Computed values

r²SCAN predicts that cobalt on a ruthenium site at an antiphase domain boundary lying on (110) in cubic AlRu [No. 221] (1/2[1-11] translation, with the structure then moved off ideal parallel to the fault plane) has a magnetic moment of Co (on the site nearest the fault plane) of 1.34 μB and a magnetic moment of Co (far from the fault) of 0.40 μB. ωB97X-D3(BJ) gives gas-phase silyl group transfer between Ga(C<sub>2</sub>H<sub>5</sub>)<sub>3</sub> and SiH<sub>4</sub> producing Ga(C<sub>2</sub>H<sub>5</sub>)<sub>2</sub>(SiH<sub>3</sub>) and C<sub>2</sub>H<sub>6</sub> an activation entropy at 298 K and 1 bar (from separated reactants, singlet path) of -138.5 J/(mol K) and a zero-point contribution to the activation enthalpy (from separated reactants, singlet path) of 3.6 kJ/mol. transition-state theory on r²SCAN+rVV10 predicts that the reaction [CH3O3S]* + MoO2Cl2 → Cl* + [CH3O3S]MoO2Cl at a full inhibitor layer of methanesulfonic acid (bound by MeSO3H + NH2* → CH3SO3* + NH3; 3.4 per nm²) on amorphous Si<sub>3</sub>N<sub>4</sub> with surface densities of 4.3 NH<sub>2</sub> and 4.3 NH per nm² (in-plane cell area 1.16 nm², pressure of the gas 10 Pa) (remark: not checked against measurements; from a constrained structure, not a true saddle; its edge-sharing tetrahedra may be unusually reactive; one patch of a glass that a learned potential made; the slab has a lower form; with estimated vibrations) has a log10 of the prefactor of the reaction from the adsorbed state in s⁻¹ (400 °C) of 13.2 and a log10 of the rate constant of the reaction from the adsorbed state in s⁻¹ (400 °C) of -5.4. r²SCAN gives a Fe interstitial (Fe<sub>i</sub>) in m-ZrO<sub>2</sub> (remark: this charge state isn't settled) a Bader charge of the Fe atom (defect charge +2) of 1.18 e and a Bader charge of the Fe atom (defect charge +1) of 0.95 e. ωB97M-V without VV10//ωB97X-D3(BJ) predicts that gaseous RhCp(CO)(OH2) (name: aqua(carbonyl)(cyclopentadienyl)rhodium) (remark: not checked against measurements) has a mean static electronic polarizability of 16.6 Å³. ωB97M-V//ωB97X-D3(BJ) predicts that gaseous TeF4 (name: tellurium tetrafluoride) has a change in the cation's energy on relaxing from the neutral's geometry of -0.52 eV and a change in the anion's energy on relaxing from the neutral's geometry of -1.19 eV. r²SCAN+rVV10 predicts that the reaction O-H* + (O)2Sn(NMe2)2* → (O)3Sn(NMe2)* + HNMe2 (later ligand exchange; following O-H* + Sn(NMe2)4 → O-Sn(NMe2)3* + HNMe2 and then O-H* + O-Sn(NMe2)3* → (O)2Sn(NMe2)2* + HNMe2; the grafted Sn is bonded to two O of the surface) on amorphous SiO<sub>2</sub> with 4.1 OH groups per square nanometer (slab model with a 1.45 nm² lateral cell) (remark: one patch of a glass that a learned potential made) has a zero-point correction to the activation barrier of -0.06 eV. r²SCAN gives Au on Ta's site in amorphous Ta50C25N25 (mean over sites) (remark: not checked against measurements; a learned potential made the glass; some hops don't start from their lowest state; some hops differ from the host atom's; only 1 site gave a value; sites were chosen for an easy hop of the host's atom) an activation energy of the vacancy hop relative to Ta's own (barrier difference less binding) of -1.30 eV. HSE06 gives interstitial H in amorphous In-Ga oxide (In:Ga = 1:1) (180-atom sample no. 2) (remark: a learned potential made the glass; not checked against measurements; the RPA puts such levels lower in energy) a transition level below conduction band (+1/-1, between each charge's most stable site, counting only the hydride at -1) of -1.06 eV and a transition level below conduction band (+1/-1, between each charge's most stable site) of -0.87 eV. harmonic transition-state theory on RPBE//rev-vdW-DF2 predicts that the conversion of adsorbed Al(C<sub>2</sub>H<sub>5</sub>)<sub>3</sub> and adsorbed CuCl into adsorbed Al(C<sub>2</sub>H<sub>5</sub>)<sub>3</sub>Cl and adsorbed Cu on Al-terminated θ-CuAl<sub>2</sub>(001) (remark: the surface itself rearranges; further bonds break past the saddle) has a log10 of the backward rate constant in s⁻¹ (300 °C, per site at unit coverages) of 6.2. transition-state theory on HSE06-D3(BJ)//r²SCAN+rVV10 predicts that the reaction WF6 → WF5* + F* (with one of the surface's OH pulled off it and onto the W in the product's settled form, so that the unit has no bond to the surface) on Cu<sub>2</sub>O(100) slab with 5.6 bridge-bonded OH per nm² (native Cu oxide model) (in-plane cell area 1.43 nm², pressure of the gas 10 Pa) (remark: r2SCAN+rVV10 missed its lab check on sticking probabilities; a lower path may exist; with estimated vibrations) has a log10 of the rate constant of the reaction from the adsorbed state in s⁻¹ (250 °C) of 2.6. ωB97M-V//ωB97X-D3(BJ) gives gaseous WCl5(OiPr) (name: pentachloro(isopropoxo)tungsten) a Cl 3p share of the orbital emptied by vertical ionization of 99 % and a root-mean-square radius of the orbital emptied by vertical ionization of 2.1 Å. harmonic transition-state theory on rev-vdW-DF2 gives the reaction BHOH* → BH* + OH* on W(110) (remark: this method missed its lab check on barriers) a log10 of the forward rate constant in s⁻¹ (200 °C) of 2.7, a log10 of the forward rate constant in s⁻¹ (300 °C) of 4.4, a log10 of the forward rate constant in s⁻¹ (400 °C) of 5.6 and a log10 of the backward rate constant in s⁻¹ (300 °C, per site at unit coverages) of 3.6. r²SCAN+rVV10 gives a surface Zn atom (bonded to 3 O, and to O of the adsorbate; 1.0 Å below the adsorbate-free surface's top heavy atom) beside the adsorbed product of the step O-Mg(C5H5)* + H2O → O-Mg(OH)* + CpH (earlier: MgCp2 binds at O-H and loses Cp as CpH) on amorphous InGaZnO<sub>4</sub> bearing 6.9 OH groups per square nanometer (coverage = 0.86/nm2) (remark: one small patch, and a learned potential made the glass; the surface is metastable, as it has a lower form; the product may have lower forms) a shortest bond length Zn-O of 1.92 Å, a longest bond length Zn-O of 2.00 Å and a bond length Zn-O (to the adsorbate) of 2.02 Å. r²SCAN-D4//PBE0-D3(BJ) predicts that the gas-phase reaction Hf(OMe)4(SMe2) → Hf(OMe)4 + Me2S (remark: not checked against measurements) has a bond dissociation enthalpy at 298 K of 42.6 kJ/mol. r²SCAN with HSE06 band edges predicts that interstitial N in zinc-blende AlAs [F-43m] (in the growth that favours it most, with chemical potentials relative to the elements of -2.01 eV for N) (remark: a lower state may be missing; not checked against measurements) has a formation energy with Fermi level at valence band top (charge +1) of 3.58 eV, a formation energy with Fermi level at valence band top (charge 0) of 3.90 eV, a formation energy with Fermi level at valence band top (charge -1) of 5.13 eV, a formation energy with Fermi level at valence band top (charge -3) of 8.51 eV and a formation energy with Fermi level in mid gap of 3.90 eV.